Simulation summary

With r2SCAN, we obtain for Ca3 Cu2 Ni1 (space group C2/c) an average volume per atom of 23 Å³/atom.
With a learned potential, on slabs that it relaxed and DFT didn't, we obtain for Ca2CuAsF2 (space group P63/mmc) an area-weighted surface energy of the Wulff shape (MLIP-relaxed slabs, no DFT relaxation) of 0.77 J/m², a relative area of the predominant {hkl} family on the equilibrium crystal shape (ECS), from MLIP-optimized slabs without DFT reoptimization of 38 %, a flatness of the Wulff construction from slabs optimized with a machine-learned interatomic potential and not with DFT of 1.14, an elongation of the Wulff polyhedron based on surface slabs relaxed by a machine-learned force field instead of DFT of 1 and a sphericity of the equilibrium crystal shape from slabs relaxed with a machine-learning potential rather than DFT of 0.93.
Calculations on F3 Li1 Pb1 (space group Amm2) with HSE06 yield a computed lowest direct bandgap of 5.64 eV.
Calculations on Na1 Ni3 O6 (space group Cmcm) with r²SCAN+U (remark: the magnetic order is undecided) yield a net spin moment of 0.0 μ_B/atom.
With r²SCAN+rVV10, we obtain for half-Heusler MgPdSb a ρ_calc of 6.80 g/cc, a formation energy ΔE_cp relative to the most competing phases of -48 meV/atom, a cohesion energy of 3.67 eV per atom and a N(E_F) of 0.40 per eV per atom.
Calculations on Al1 C2 Li1 O6 (space group R-3) with r2SCAN yield an average volume per atom of 9 Å³/atom.
With r2SCAN, we obtain for LaYSiI (space group P3m1) a formation energy of -1.0 eV per atom.
Calculations on a (120)-oriented surface of O1 Si1 Yb3 (space group Pnma) with r²SCAN+rVV10 yield a surface energy γ of 1.2 J/m².
With r²SCAN, we obtain for WS2, doped with 10^20.6 cm⁻³ Ta, grown at 950 °C with anion share 0.8 (remark: an upper limit) a log10 of the number of compensating elementary charges per cm³ of 12.
Calculations on Si, doped with 10^17.5 cm⁻³ Ga, grown at 720 °C with HSE (25% exact exchange in Si, 33% in Ge) defect energies with mass action (remark: an upper limit) yield a log10 of the number of compensating elementary charges per cm³ of 12.
Calculations on the (201) surface of Nb3B2 (space group P4/mbm) with PBE yield a surface energy γ of 2.8 J/m².
With DD-r²SCANH with spin-orbit coupling, we obtain for Cs2 F6 Pt1 (space group P-3m1) a DD-r2SCANH minimum direct gap minus fundamental gap of 0.02 eV.